With DFT-r2SCAN, we obtain for Ca4RhZn3 (space group Pmm2, no. 25) an absorptive part of the interband relative permittivity at 0.5 eV of 83, an absorptive part of the interband relative permittivity at 0.75 eV of 43, an absorptive part of the interband relative permittivity at 1 eV of 29, an absorptive part of the interband relative permittivity at 1.25 eV of 21, an absorptive part of the interband relative permittivity at 1.5 eV of 13 and an absorptive part of the interband relative permittivity at 2 eV of 10. With DFT-r2SCAN, we obtain for Pd5CuAl6 (space group Cmmm, no. 65) an absorptive part of the interband relative permittivity at 0.5 eV of 57, an absorptive part of the interband relative permittivity at 0.75 eV of 26, an absorptive part of the interband relative permittivity at 1 eV of 9.7, an absorptive part of the interband relative permittivity at 1.25 eV of 4.5, an absorptive part of the interband relative permittivity at 1.5 eV of 2.9 and an absorptive part of the interband relative permittivity at 2 eV of 2.4. With DFT-r2SCAN, we obtain for Pd3SnTe (space group Pmc21, no. 26) an absorptive part of the interband relative permittivity at 3 eV of 9.5 and an absorptive part of the interband relative permittivity at 5 eV of 7.0. With DFT-r2SCAN, we obtain for Ti2Rh3Al (space group P-3m1, no. 164) an absorptive part of the interband relative permittivity at 0.5 eV of 72, an absorptive part of the interband relative permittivity at 0.75 eV of 36, an absorptive part of the interband relative permittivity at 1 eV of 27, an absorptive part of the interband relative permittivity at 1.25 eV of 26, an absorptive part of the interband relative permittivity at 1.5 eV of 21 and an absorptive part of the interband relative permittivity at 2 eV of 17.